DFT results

aminated monoclinic HfO2(001) (bridging NH2: 3.8 nm⁻², bridging OH: 3.8 nm⁻²), surface O atom (bonded to 2 Hf, and to Hf of the adsorbate; accepting an H bond from O; 0.3 Å below the adsorbate-free surface's top heavy atom) beside intact adsorbed Hf(NMe2)4, at a coverage of 0.95/nm²
functional: r2SCAN+rVV10
remark: the surface is metastable, as it has a lower form; at best metastable, as a reacted form is lower
d_min(O–Hf): 2.10 Å
max. O-Hf bond distance: 2.11 Å
bond length between surface O and adsorbate Hf: 2.11 Å
H···A distance as acceptor A in O–H···A: 1.61 Å